{"compound": "AgCuScY", "space_group": "P4mm, no. 99", "system": "neutral Ag-on-Y antisite (Ag_Y), 32-atom cell", "method": "SG4", "mean density of states in a window of roughly ±0.4 eV centred on E_F [states/eV per atom]": 0.803}
{"compound": "ordered TaMo₀.₂₅W₀.₇₅N", "space_group": "I4mm, no. 107", "method": "WC", "mean density of states in a window of roughly ±0.4 eV centred on E_F [states/eV per atom]": 0.234}
{"compound": "Ba₂O₆RhZr", "space_group": "Fm3̄m, no. 225", "system": "Zr-site Nb (Nb_Zr), 1 in 4", "method": "PBEsol", "mean density of states in a window of roughly ±0.4 eV centred on E_F [states/eV per atom]": 0.423, "spin polarization ratio near the Fermi energy [%]": -17.17, "total spin moment per cell [μB]": 2.078, "maximum spin magnetic moment on a single atom [μB]": 0.281}
{"compound": "CHfRuW", "space_group": "P6̄m2, no. 187", "system": "W-site Mo (Mo_W), 1 in 8", "method": "HSE12s", "mean density of states in a window of roughly ±0.4 eV centred on E_F [states/eV per atom]": 0.419}
{"compound": "Sr2Au4Ga3Ge", "space_group": "C222", "method": "vdW-DF2", "remark": "doubtful: it relaxed to a cell whose proportions differ from the given one's by over 8%", "mean density of states in a window of roughly ±0.4 eV centred on E_F [states/eV per atom]": 0.492}
{"compound": "Al₆FeGe₂", "space_group": "P31m, no. 157", "system": "Ge-site Si (Si_Ge), 1 in 12", "method": "HISS", "remark": "doubtful: the cells may differ in a second way, such as a distortion that only some of them made, so their differences needn't come from the stated change", "mean density of states in a window of roughly ±0.4 eV centred on E_F [states/eV per atom]": 0.176}
{"compound": "nickel monotelluride", "space_group": "R3m, no. 160", "system": "Te-site P (P_Te), 1 in 15", "method": "HSE06", "mean density of states in a window of roughly ±0.4 eV centred on E_F [states/eV per atom]": 0.332}
{"compound": "B₂Fe₅Si", "space_group": "I4/mcm, no. 140", "method": "r2SCAN+rVV10", "mean density of states in a window of roughly ±0.4 eV centred on E_F [states/eV per atom]": 0.534, "spin polarization ratio near the Fermi energy [%]": -41.75, "maximum spin magnetic moment on a single atom [μB]": 2.609}